First-principles data

crystal  symmetry  method  remark  mixing enthalpy with respect to P4/mmm CoNiIn₂ and P4/mmm CoNiAl₂ [meV atom⁻¹]
Al1 Co1 In1 Ni1  I4/mmm, #139  revPBE  doubtful: it includes the strain energy of another functional's geometry  90.50
Co2Ni2AlIn3  I4mm  r2SCAN meta-GGA  doubtful: it includes the strain energy of another functional's geometry  43.94